Calculated properties

clean Mo(110) vs. a-Si₃N₄, σ(NH₂) = 4.3 nm⁻², σ(NH) = 4.3 nm⁻², initial uptake of Mo(CO)6 after the inhibitor C6H6 (100 Pa; a layer with a one-molecule gap in each cell wherever it stays), precursor at 10 Pa; transition-state theory on optB88-vdW//r2SCAN+rVV10 (no better than guessing on published processes) (remark: r2SCAN+rVV10 missed its lab check on sticking probabilities; first steps on ideal surfaces, not a film's selectivity; one patch of a glass that a learned potential made; the slab has a lower form; this approach missed its lab check on selectivity; uptake on Mo(110) may be too high); log10 of the uptake rate on Mo(110) over that on Si3N4 (150 °C) 10.4; log10 of the uptake rate on Mo(110) over that on Si3N4 (250 °C) 9.2; log10 of the uptake rate on Mo(110) over that on Si3N4 (350 °C) 8.4
bare (101̄0) surface of wurtzite ZnO, reaction ZnCl2(NH3)* + 2 H* (on O) → Zn vacancy holding 2 H + ZnCl2(NH3)(g) at a top Zn atom (originally bonded to 3 O), 1.34 nm² cell; HSE06-D3(BJ)//r2SCAN+rVV10 (remark: not checked against measurements; a state may be metastable); desorption energy of the etch product 3.36 eV
homogeneous gas reaction WOCl₄ + BCl₃ → W(BCl₂O)Cl₅ (addition route); ωB97M-V//ωB97X-D3(BJ) (remark: not checked against measurements); transition-state enthalpy at 298 K (relative to the separated reactants, singlet path, step 2 of 2) 13.9 kJ/mol
ScNi2Si2 [I4/mmm], (100) top surface, current in that plane and perpendicular to [010], single crystal with fully diffuse surfaces; r2SCAN + a Boltzmann size-effect model (remark: not checked against measurements; its bulk resistivity comes from a calculation that missed its lab check); thin-film resistivity at 295 K (5 nm thick) 16.2 μΩ cm; thin-film resistivity at 295 K (10 nm thick) 13.5 μΩ cm; thin-film resistivity at 295 K (20 nm thick) 12.2 μΩ cm
β-silicon nitride, complex formed by a C-on-Si substitution and a P-on-Si substitution, charge +1, atom: C with 3 N at 1.38 to 1.41 Å, part of the defect; HSE06 ΔSCF on r2SCAN geometries (remark: such values missed their lab check); core-level C 1s binding-energy shift (relative to C on Si's site at charge 0) 0.18 eV
germanium (Ge), Ni at an interstitial site, neutral; DFT (PBEsol) (remark: the host's gap nearly or wholly closes in this functional; rough, as an atom is too loosely held to be harmonic; sensitive to a small gap between the defect's levels); stretching force constant between Ni and Ge (the 6 nearest Ge) 3.1 eV/Å²
indium zinc oxide (amorphous, 1 In per 3 Zn), O atom (of those within 4 Å) whose 1s level changes most at an O vacancy (charge +2); HSE06 on r2SCAN geometries (remark: such values missed their lab check; a learned potential made the glass; some sites include a lasting rearrangement of the glass); size of the quadrupole coupling C_Q of ¹⁷O (mean over 16 sites) 3.07 MHz; size of the quadrupole coupling C_Q of ¹⁷O (lowest of 16 sites) 2.04 MHz; size of the quadrupole coupling C_Q of ¹⁷O (highest of 16 sites) 5.22 MHz; scatter (1σ) of the size of the quadrupole coupling C_Q of ¹⁷O (over 16 sites) 0.83 MHz; size of the quadrupole coupling C_Q of ¹⁷O (mean over the 4 sites where it's bonded to 2 In and 2 Zn) 2.77 MHz; size of the quadrupole coupling C_Q of ¹⁷O (mean over the 6 sites where it's bonded to 1 In and 3 Zn) 2.65 MHz
(Li, B)-codoped w-ZnO with Li on 4.17% and B on 4.17% of cation sites, stress-free, one quasi-random Zn44Li2B2O48 cell; DFT (LDA) (remark: not checked against measurements); electromechanical coupling kt² 7.1 %
B interstitial segregant at the (103)[010] symmetrical tilt grain boundary in C11b-type MoSi₂, one solute atom per 0.99 nm²; DFT (PBEsol) (remark: not checked against measurements); segregation energy from an interstitial site in bulk MoSi2 (negative if bound) (most stable site) -0.89 eV
amorphous Al₂O₃ with 7.2 OH per 100 Å² of surface, reaction Ru(dmbd)(CO)3 → Ru(dmbd)(CO)2* + CO (Ru(dmbd)(CO)3 = tricarbonyl(2,3-dimethylbutadiene)ruthenium), 1.11 nm² cell, gas at 10 Pa; transition-state theory on ωB97M-V//r2SCAN+rVV10 (remark: not checked against measurements; one patch of a glass that a learned potential made; the slab has a lower form); log10 of the rate constant of desorption of the gaseous product in s⁻¹ (250 °C) 12.9
silicon (Si), complex formed by substitutional Bi and H at an interstitial site, charge 0; DFT (r2SCAN) (remark: such values missed their lab check; one k-point can split like atoms by about 0.3 eV; the frozen core may make Si's shifts 10 to 20% too large); initial-state Si 2p binding-energy shift from the perfect crystal (mean over 3 atoms 5.9 Å from the defect's centre) -0.14 eV
a-In–Ga–Zn–O with cation ratio In:Ga:Zn = 1:3:2, 12 O atoms (those within 4 Å of the defect) at an O vacancy holding one H (charge +1; as H on metal; the missing O was bonded to 3 Ga; nearest metals Ga at 1.7 Å, Ga at 2.0 Å, Ga at 2.2 Å, Ga at 3.5 Å and Ga at 3.5 Å); DFT (r2SCAN) (remark: not checked against measurements; a learned potential made the glass; without the cell's charged background, about 0.2 eV higher per unit of positive charge); mean initial-state O 1s binding-energy shift (relative to the same atoms without the defect) 0.27 eV